DFT-r2SCAN predicts that Ni_As in triclinic AsNbO₄ (space group P1̄, no. 2) (1 in 6) has a net spin magnetisation per cell of 3 Bohr magnetons and a maximum atom-resolved spin moment of 1.659 Bohr magnetons.
DFT-HSE06 gives Sb substituting for S in UPS (space group P4/nmm) (6.25% Sb) a net spin magnetisation per cell of 35.09 Bohr magnetons and a maximum atom-resolved spin moment of 2.156 Bohr magnetons.